First-principles data

C adatom layer on the (100) face of rhodium, 1.16 nm² cell | optB88-vdW//rev-vdW-DF2 | ΔE_f per adsorbate at 0.9 nm^-2 vs. CH₄(g) and H₂(g), mean 0.75 eV | ΔE_f per adsorbate at 3.4 nm^-2 vs. CH₄(g) and H₂(g), mean 0.82 eV | ΔE_f per adsorbate at 5.2 nm^-2 vs. CH₄(g) and H₂(g), mean 0.95 eV | ΔE_f per adsorbate at 6.9 nm^-2 vs. CH₄(g) and H₂(g), mean 1.03 eV | ΔE_f per adsorbate at 8.6 nm^-2 vs. CH₄(g) and H₂(g), mean 1.20 eV | ΔE_f per adsorbate at 10.3 nm^-2 vs. CH₄(g) and H₂(g), mean 1.30 eV
adlayer of RuCp on Al/Ru-terminated RuAl(110), 1.01 nm² cell | optB88-vdW//rev-vdW-DF2 (remark: not checked against measurements) | average formation energy per adsorbed species at 1.0 per square nanometre, referred to solid ruthenium and the gases CH₄ and H₂ 4.86 eV | average formation energy per adsorbed species at 2.0 per square nanometre, referred to solid ruthenium and the gases CH₄ and H₂ 4.89 eV | average formation energy per adsorbed species at 3.0 per square nanometre, referred to solid ruthenium and the gases CH₄ and H₂ 4.98 eV | average formation energy per adsorbed species at 3.9 per square nanometre, referred to solid ruthenium and the gases CH₄ and H₂ 5.00 eV